With DFT (r2SCAN), we obtain for a-InZnO_x (In:Zn = 2:1) (remark: a learned potential made the glass) a mean bond length between In and O of 2.179 angstrom, a mean bond length between Zn and O of 2.013 angstrom, a mean CN(In) of 5.47, a mean CN(Zn) of 4.23 and a mean CN(O) of 3.79.
With rev-vdW-DF2, we obtain for solid In(C7H9O2)3 (C7H9O2 has SMILES CC(=O)C1=C([O-])CCC1) (molecular crystal, space group P21/c, 4 formula units per primitive cell, hypothetical packing copied from the Al analogue) an average indium–oxygen bond length of 2.166 angstrom, a shortest intermolecular O···H distance of 2.23 angstrom, a shortest intermolecular C···H distance of 2.51 angstrom and a closest approach of hydrogen atoms in different molecules of 2.18 angstrom.
Calculations on amorphous In-Sn-Zn oxide (In:Sn:Zn = 4:1:1) with DFT (r2SCAN) (remark: a learned potential made the glass; not checked against measurements) yield a mean bond length between In and O of 2.189 angstrom, a mean bond length between Sn and O of 2.076 angstrom, a mean bond length between Zn and O of 2.045 angstrom, a mean CN(In) of 5.60, a mean CN(Sn) of 5.80 and a mean CN(Zn) of 4.48.